Simulation summary

Within r2SCAN, trigonal LaScTeO₆ (P-31c, #163) is found to have a density of 5.33 g/cm³, an energy above competing phases of 7 meV/atom and a cohesive energy of 5.74 eV/atom.
tetragonal Ga₂GeTe (P-4m2, #115) was studied in r2SCAN+rVV10, where its density equals 5.40 g/cm³ and its cohesive energy equals 3.37 eV/atom.
orthorhombic Ag₂SiTe₂S (Cmc2₁, #36) was studied in r2SCAN+rVV10, where its density equals 5.56 g/cm³, its energy above competing phases equals 98 meV/atom and its cohesive energy equals 3.34 eV/atom.
Within r2SCAN, Rh (Fm-3m) is found to have a density of 12.46 g/cm³, an energy above competing phases of 0 meV/atom, a cohesive energy of 5.44 eV/atom and a states at Fermi level of 1.24 per eV per atom. Measurements on it find a density of 12.4 g/cm³ (cubic) and a cohesive energy of 5.76 eV per atom (heat of sublimation).